Simulation summary

compound, case, theory, remark, result
"TiN (100), bare", "MoOCl4 adsorbed on a full inhibitor layer of bis(dimethylamino)dimethylsilane (bound by SiMe2(NMe2)2 → SiC4H12N* + C2H6N*; 1.1 per nm²), 1.78 nm² surface unit cell", transition-state theory on optB88-vdW//r2SCAN+rVV10, not checked against measurements; with estimated vibrations, activation energy for molecular desorption from the Arrhenius equation at 400 °C 4.92 eV; base-10 logarithm of the rate constant for desorption of the intact molecule in s⁻¹ at 250 °C -28.5; base-10 logarithm of the rate constant for desorption of the intact molecule in s⁻¹ at 400 °C -17.9; base-10 logarithm of the rate constant for desorption of the intact molecule in s⁻¹ at 550 °C -11.2
amorphous SiO₂ surface with an OH density of 4.1 nm⁻², "tetrakis(dimethylamido)hafnium adsorbed on a full inhibitor layer of butyltrihydroxysilane (bound by Si(nBu)(OH)3 + H* → SiC4H11O2* + H2O; 2.8 per nm²), 1.45 nm² surface unit cell", transition-state theory on HSE06-D3(BJ)//r2SCAN+rVV10, not checked against measurements; one patch of a glass that a learned potential made; the slab has a lower form; with estimated vibrations, activation energy for molecular desorption from the Arrhenius equation at 250 °C 1.18 eV; base-10 logarithm of the rate constant for desorption of the intact molecule in s⁻¹ at 150 °C 8.2; base-10 logarithm of the rate constant for desorption of the intact molecule in s⁻¹ at 250 °C 10.9; base-10 logarithm of the rate constant for desorption of the intact molecule in s⁻¹ at 350 °C 12.7
amorphous Al₂O₃ surface with an OH density of 7.2 nm⁻², "tetrakis(dimethylamido)zirconium adsorbed, 1.11 nm² surface unit cell", transition-state theory on HSE06-D3(BJ)//r2SCAN+rVV10, not checked against measurements; crowded by its periodic images; includes a surface proton's move; one patch of a glass that a learned potential made; the slab has a lower form, activation energy for molecular desorption from the Arrhenius equation at 250 °C 2.00 eV; base-10 logarithm of the rate constant for desorption of the intact molecule in s⁻¹ at 150 °C 0.0; base-10 logarithm of the rate constant for desorption of the intact molecule in s⁻¹ at 250 °C 4.6; base-10 logarithm of the rate constant for desorption of the intact molecule in s⁻¹ at 350 °C 7.7; base-10 logarithm of the rate constant for desorption of the intact molecule in s⁻¹ at 450 °C 9.9
hydroxylated m-ZrO₂(1̄11) with 4.5 × 10¹⁴ bridging OH/cm², "H2O adsorbed on a full inhibitor layer of acetylacetone (enol) (bound by Hacac + OH* → C5H7O2* + H2O; 3.0 per nm²), 1.33 nm² surface unit cell", transition-state theory on optB88-vdW//r2SCAN+rVV10, r2SCAN+rVV10 missed its lab check on layers' densities and losses, activation energy for molecular desorption from the Arrhenius equation at 250 °C 0.67 eV; base-10 logarithm of the rate constant for desorption of the intact molecule in s⁻¹ at 150 °C 8.7; base-10 logarithm of the rate constant for desorption of the intact molecule in s⁻¹ at 250 °C 10.3; base-10 logarithm of the rate constant for desorption of the intact molecule in s⁻¹ at 350 °C 11.3; base-10 logarithm of the rate constant for desorption of the intact molecule in s⁻¹ at 450 °C 12.0
pristine amorphous HfO₂, "MoO2Cl2 adsorbed, 1.19 nm² surface unit cell", transition-state theory on r2SCAN+rVV10, one patch of a glass that a learned potential made, "activation energy for molecular desorption from the Arrhenius equation at 250 °C 2.97 eV; lg(A/s⁻¹) for desorption of the undissociated molecule, T = 250 °C 18.0; base-10 logarithm of the rate constant for desorption of the intact molecule in s⁻¹ at 150 °C -17.4; base-10 logarithm of the rate constant for desorption of the intact molecule in s⁻¹ at 250 °C -10.6; base-10 logarithm of the rate constant for desorption of the intact molecule in s⁻¹ at 350 °C -6.0; base-10 logarithm of the rate constant for desorption of the intact molecule in s⁻¹ at 450 °C -2.8"
bare Mo(110), "CF3C2H4SH adsorbed, 1.12 nm² cell", transition-state theory on rev-vdW-DF2//r2SCAN+rVV10, this method missed its lab check on desorption, activation energy for molecular desorption from the Arrhenius equation at 250 °C 1.62 eV; base-10 logarithm of the rate constant for desorption of the intact molecule in s⁻¹ at 150 °C -0.8; base-10 logarithm of the rate constant for desorption of the intact molecule in s⁻¹ at 250 °C 2.9; base-10 logarithm of the rate constant for desorption of the intact molecule in s⁻¹ at 350 °C 5.4; base-10 logarithm of the rate constant for desorption of the intact molecule in s⁻¹ at 450 °C 7.2
amorphous Si3N4 with 4.3 NH2 and 4.3 NH per nm², "HfCl4 adsorbed on a full inhibitor layer of 1,2,4-triazole (bound by triazole + NH2* → C2H2N3* + NH3; 3.4 per nm²), 1.16 nm² cell", transition-state theory on r2SCAN+rVV10, not checked against measurements; one patch of a glass that a learned potential made; the slab has a lower form; with estimated vibrations, "activation energy for molecular desorption from the Arrhenius equation at 250 °C 1.62 eV; lg(A/s⁻¹) for desorption of the undissociated molecule, T = 250 °C 18.1; base-10 logarithm of the rate constant for desorption of the intact molecule in s⁻¹ at 150 °C -1.2; base-10 logarithm of the rate constant for desorption of the intact molecule in s⁻¹ at 250 °C 2.5; base-10 logarithm of the rate constant for desorption of the intact molecule in s⁻¹ at 350 °C 5.0"
amorphous TiO2 with 4.1 OH per nm², "tetrakis(dimethylamido)titanium adsorbed on a full inhibitor layer of aniline (bound by aniline + OH* → C6H6N* + H2O; 2.7 per nm²), 1.46 nm² cell", transition-state theory on HSE06-D3(BJ)//r2SCAN+rVV10, not checked against measurements; it binds more strongly between the inhibitors; one patch of a glass that a learned potential made; rates may be too high at low temperature; with estimated vibrations, activation energy for molecular desorption from the Arrhenius equation at 250 °C 1.20 eV; base-10 logarithm of the rate constant for desorption of the intact molecule in s⁻¹ at 150 °C 4.6; base-10 logarithm of the rate constant for desorption of the intact molecule in s⁻¹ at 250 °C 7.3; base-10 logarithm of the rate constant for desorption of the intact molecule in s⁻¹ at 350 °C 9.2
bare W(110), "Mo(CO)6 adsorbed on a full inhibitor layer of (dimethylamino)trimethylsilane (bound by SiMe3(NMe2) → SiC5H14N* + ½ H2; 2.0 per nm²), 1.48 nm² cell", transition-state theory on optB88-vdW//r2SCAN+rVV10, not checked against measurements; it binds more strongly between the inhibitors; with estimated vibrations, activation energy for molecular desorption from the Arrhenius equation at 250 °C 0.50 eV; base-10 logarithm of the rate constant for desorption of the intact molecule in s⁻¹ at 150 °C 10.5; base-10 logarithm of the rate constant for desorption of the intact molecule in s⁻¹ at 250 °C 11.6; base-10 logarithm of the rate constant for desorption of the intact molecule in s⁻¹ at 350 °C 12.4
amorphous Ta₂O₅ surface with an OH density of 4.7 nm⁻², "dicarbonyl(cyclopentadienyl)(ethyl)ruthenium adsorbed, 1.27 nm² surface unit cell", transition-state theory on r2SCAN+rVV10, not checked against measurements; one patch of a glass that a learned potential made; the slab has a lower form, "activation energy for molecular desorption from the Arrhenius equation at 250 °C 1.04 eV; lg(A/s⁻¹) for desorption of the undissociated molecule, T = 250 °C 18.3; base-10 logarithm of the rate constant for desorption of the intact molecule in s⁻¹ at 150 °C 5.9; base-10 logarithm of the rate constant for desorption of the intact molecule in s⁻¹ at 250 °C 8.3; base-10 logarithm of the rate constant for desorption of the intact molecule in s⁻¹ at 350 °C 9.9; base-10 logarithm of the rate constant for desorption of the intact molecule in s⁻¹ at 450 °C 11.0"
amorphous MoO₃ with 4.1 OH/nm² (model of the native oxide on Mo), "tetrakis(ethylmethylamido)hafnium adsorbed, 1.46 nm² surface unit cell", transition-state theory on rev-vdW-DF2//r2SCAN+rVV10, not checked against measurements; an electron probably moves on adsorption; one patch of a glass that a learned potential made, activation energy for molecular desorption from the Arrhenius equation at 250 °C 1.71 eV; base-10 logarithm of the rate constant for desorption of the intact molecule in s⁻¹ at 150 °C -1.6; base-10 logarithm of the rate constant for desorption of the intact molecule in s⁻¹ at 250 °C 2.4; base-10 logarithm of the rate constant for desorption of the intact molecule in s⁻¹ at 350 °C 5.0; base-10 logarithm of the rate constant for desorption of the intact molecule in s⁻¹ at 450 °C 6.9
clean Ru(0001), "RuO4 adsorbed on a full inhibitor layer of butanethiol (bound by BuSH → C4H9S* + ½ H2; 5.7 per nm²), 1.57 nm² surface unit cell", transition-state theory on rev-vdW-DF2//r2SCAN+rVV10, "not checked against measurements; each molecule is taken to wait as the bound ion; it binds more strongly between the inhibitors; the adsorbed precursor is ionized, so this holds only at about one per cell; with estimated vibrations", activation energy for molecular desorption from the Arrhenius equation at 250 °C 0.88 eV; base-10 logarithm of the rate constant for desorption of the intact molecule in s⁻¹ at 150 °C 4.9; base-10 logarithm of the rate constant for desorption of the intact molecule in s⁻¹ at 250 °C 7.0; base-10 logarithm of the rate constant for desorption of the intact molecule in s⁻¹ at 350 °C 8.3
"bare NiSi(010), in the setting Pnma, whose b is the shortest axis", "tricarbonyl(trimethylenemethane)ruthenium adsorbed, 1.13 nm² cell", transition-state theory on optB88-vdW//r2SCAN+rVV10, "not checked against measurements; a lower, reacted state exists; the adsorbed molecule has a nearly broken bond; the slab has a lower form", activation energy for molecular desorption from the Arrhenius equation at 250 °C 1.55 eV; base-10 logarithm of the rate constant for desorption of the intact molecule in s⁻¹ at 150 °C 1.0; base-10 logarithm of the rate constant for desorption of the intact molecule in s⁻¹ at 250 °C 4.6; base-10 logarithm of the rate constant for desorption of the intact molecule in s⁻¹ at 350 °C 7.0; base-10 logarithm of the rate constant for desorption of the intact molecule in s⁻¹ at 450 °C 8.7
clean Pt(111), "HfI4 adsorbed, 1.07 nm² surface unit cell", transition-state theory on r2SCAN+rVV10, its electronic state is in doubt, "activation energy for molecular desorption from the Arrhenius equation at 250 °C 4.28 eV; lg(A/s⁻¹) for desorption of the undissociated molecule, T = 250 °C 17.8; base-10 logarithm of the rate constant for desorption of the intact molecule in s⁻¹ at 150 °C -33.3; base-10 logarithm of the rate constant for desorption of the intact molecule in s⁻¹ at 250 °C -23.5; base-10 logarithm of the rate constant for desorption of the intact molecule in s⁻¹ at 350 °C -16.9; base-10 logarithm of the rate constant for desorption of the intact molecule in s⁻¹ at 450 °C -12.1"
native copper oxide modeled as Cu₂O(100) with 5.6 bridging OH nm⁻², "dicarbonyl(methylcyclopentadienyl)(nitrosyl)molybdenum adsorbed, 1.43 nm² surface unit cell", transition-state theory on optB88-vdW//r2SCAN+rVV10, not checked against measurements, activation energy for molecular desorption from the Arrhenius equation at 250 °C 0.83 eV; base-10 logarithm of the rate constant for desorption of the intact molecule in s⁻¹ at 150 °C 8.1; base-10 logarithm of the rate constant for desorption of the intact molecule in s⁻¹ at 250 °C 10.0; base-10 logarithm of the rate constant for desorption of the intact molecule in s⁻¹ at 350 °C 11.3; base-10 logarithm of the rate constant for desorption of the intact molecule in s⁻¹ at 450 °C 12.2
clean Cu(111), "diethyl sulfide adsorbed, 0.88 nm² surface unit cell", transition-state theory on r2SCAN+rVV10, -, "activation energy for molecular desorption from the Arrhenius equation at 250 °C 1.17 eV; lg(A/s⁻¹) for desorption of the undissociated molecule, T = 250 °C 16.6; base-10 logarithm of the rate constant for desorption of the intact molecule in s⁻¹ at 150 °C 2.6; base-10 logarithm of the rate constant for desorption of the intact molecule in s⁻¹ at 250 °C 5.3; base-10 logarithm of the rate constant for desorption of the intact molecule in s⁻¹ at 350 °C 7.1; base-10 logarithm of the rate constant for desorption of the intact molecule in s⁻¹ at 450 °C 8.4"